According to PBE0-D3(BJ), gaseous Hf(NMe2)2(OiPr)2 has a Hf-N bond distance, center to ligand of 2.035 Å, a Hf-O bond distance, center to ligand of 1.926 Å, an intrinsic atomic orbital charge on the central Hf of 1.47 e and a Bader partial charge on the Hf centre of 2.56 e. At the ωB97X-D3(BJ) level, the gas-phase reaction Hf(CH3CH2NCH3)4 + SiH3OH → Hf(CH3CH2NCH3)3(OSiH3) + CH3CH2NHCH3 (second reactant: a molecular model of a lone silanol, in its smallest model; surface modeled: silica) shows a R_Hf–N (reacting bond in reactant 1) of 2.06 Å, a Mayer bond order of the reacting Hf-N bond in the first reactant of 1.04, a first reactant's Hirshfeld charge on hafnium of 0.68 e, a second reactant's reacting H–O bond length of 0.96 Å and a MBO of the reacting H–O bond in reactant 2 of 0.94. According to ωB97X-D3(BJ), the product complex of the gas-phase reaction Hf(N(CH3)2)4 + cyclo[NHSiH2NHSiH2] → Hf(cyclo[NSiH2NHSiH2])(N(CH3)2)3 + HN(CH3)2 (singlet; second reactant: a molecular model of a silazane ring of two Si; surface modeled: silicon nitride) has a r(Hf–N) of the scissile bond of 2.41 Å, a Hf–N Mayer BO (bond cleaved in the reaction) of 0.36, a r(H–N) of the scissile bond of 2.84 Å, a H–N Mayer BO (bond cleaved in the reaction) of 0.00, a Hf-N internuclear distance for the bond formed in going from reactants to products of 2.03 Å and a Hf–N Mayer BO (bond made in the reaction) of 1.12. At the B3LYP-D4/C-PCM level, the intermediate in the aqueous cleavage of the Hf-N bond of Hf(OH)3-NHHf(OH)3 (a cluster model of the oxidised surface of a nitride of Hf) by HF with H3O⁺ (3 further explicit waters, etchant at 1 mol/L, its parts already together, a path on which the metal first binds the new group; at this point: with the bond whole and a new group other than water on the metal) shows a Hf–N(leaving group) distance of 2.333 Å, a Hf-F bond length (entering group) of 1.989 Å and an angle of the new bond relative to the bond to the leaving group of 88 deg. At the ωB97X-D3(BJ) level, the product complex (PC) of Hf(CH3CH2NCH3)4(g) + SiH3OH(g) → Hf(CH3CH2NCH3)3(OSiH3)(g) + CH3CH2NHCH3(g) (singlet; second reactant: a molecular model of a lone silanol, in its smallest model; surface modeled: silica) shows a r(Hf–N) of the scissile bond of 2.52 Å, a Hf–N Mayer BO (bond cleaved in the reaction) of 0.27, a r(H–O) of the scissile bond of 2.54 Å, a H–O Mayer BO (bond cleaved in the reaction) of 0.00, a Hf-O internuclear distance for the bond formed in going from reactants to products of 2.02 Å and a Hf–O Mayer BO (bond made in the reaction) of 0.84. At the B3LYP-D4/C-PCM level, the first transition state in the aqueous cleavage of the Hf-N bond of Hf(OH)3-NHHf(OH)3 (a cluster model of the oxidised surface of a nitride of Hf) by F⁻ (3 further explicit waters, etchant at 1 mol/L, a path on which the metal first binds the new group; at this point: Hf-F forms and H transfer) shows a Hf–N(leaving group) distance of 2.290 Å, an unsigned wavenumber of the imaginary mode of 117 cm^-1, an interatomic distance r(Hf-F) for the developing bond of 3.294 Å and an angle between the forming bond and the leaving-group bond of 92 deg. According to B3LYP-D4/C-PCM, the intermediate in the aqueous cleavage of the Hf-N bond of Hf(OH)3-NHHf(OH)3 (a cluster model of the oxidised surface of a nitride of Hf) by H3PO4 (3 further explicit waters, etchant at 1 mol/L, a path on which the metal first binds the new group; at this point: with the bond whole and a new group other than water on the metal) has a Hf–N(leaving group) distance of 2.269 Å. According to B3LYP-D4/C-PCM, the first transition state in the aqueous cleavage of the Hf-N bond of Hf(OH)3-NHHf(OH)3 (a cluster model of the oxidised surface of a nitride of Hf) by HF (3 further explicit waters, etchant at 1 mol/L, a path on which the metal first binds the new group; at this point: Hf-F forms) has a Hf–N(leaving group) distance of 2.211 Å, an unsigned wavenumber of the imaginary mode of 89 cm^-1, an interatomic distance r(Hf-F) for the developing bond of 2.947 Å and an angle between the forming bond and the leaving-group bond of 70 deg. According to ωB97X-D3(BJ), the gas-phase reaction HfCpCl3 + Si(NH2)(OSiH3)3 → Hf(NH2)Cl3 + Si(OSiH3)3(cyclo[CHCHCHCHCH]) (second reactant: a molecular model of an amino group on oxide; surface modeled: silicon oxynitride) has a Hf-N distance (new bond, first product) of 2.00 Å, a Hf–N Mayer bond order in the first product (new bond) of 1.21, a charge on Hf in the first product from Hirshfeld population analysis of 0.70 e, a r_Si–C (new bond in product 2) of 1.87 Å, a Mayer bond index for the Si-C bond formed in the second product of 0.98 and a reaction-site Si charge in product 2 (Hirshfeld partitioning) of 0.56 e. At the PBE0-D3(BJ) level, gaseous Hf(NMe2)(OMe)3 shows a Hf-N bond distance, center to ligand of 2.033 Å, a Hf-O bond distance, center to ligand of 1.921 Å, an intrinsic atomic orbital charge on the central Hf of 1.53 e and a Bader partial charge on the Hf centre of 2.62 e.